Compound; Symmetry; System; Method; Remark; Result
Zn3Se2Te; I-4m2; -; vdW-DF-C09; -; calculated E_g^dir 1.027 eV
ordered NiGa₀.₅Al₀.₅; No. 194; -; LDA; doubtful: it includes the strain energy of another functional's geometry; E_form -0.51 eV atom⁻¹
CdIn₂GeSbAs₃; No. 8; under uniaxial strain of +1.5% in the [010] direction, other dimensions fixed; PBEsol; doubtful: differences from other cells or methods may come from unequal k-meshes, smearings or other settings; lowest ω_opt(Γ) (< 0 if imaginary) 41.58 cm-1
HfAs; No. 160; -; PBEsol; -; product of resistivity and electron mean free path along the c direction 80.58 10⁻¹⁶ Ω m²
NbW₄Mo; No. 12; uniaxially strained by -3% along [010]; HSE06; -; calculated E_g 0.00 eV
Sn₂TiS₃Se₃; No. 156; -; rVV10; -; calculated E_g^dir 0.360 eV
Mg5ZnTe6; P-31m; -; r²SCAN; -; "mass density 5.085 g cm⁻³; average distance from each atom to its closest neighbor 2.942 Å; unit-cell parameter a 7.261 Å; length of lattice vector c 6.812 Å; average bond length from Mg to its 6 closest atoms 2.966 Å; average bond length from Zn to its 6 closest atoms 2.925 Å"
Sn₂PtS₃Se₃; No. 8; under biaxial strain of -1% in the (001) plane; DD-r2SCANH; -; calculated E_g 1.66 eV
AgAl6; C2/m; -; MACE-MPA-0 (machine-learned potential); -; bulk modulus B_0 83 GPa
TiV₂TaC₄; No. 160; -; r2SCAN+SOC; -; calculated E_g 0.00 eV
Mg2Cd3S4Se; R3m; -0.75% biaxial strain in the (10-10) plane; PBEsol; without LO-TO splitting; highest Γ-point phonon frequency 370 cm-1
Au2ZnSiSe2S2; C2; -; MACE-MPA-0 (machine-learned potential); doubtful: it relaxed to a cell whose proportions differ from the given one's by over 8%; lowest ω_opt(Γ) (< 0 if imaginary) -28.19 cm-1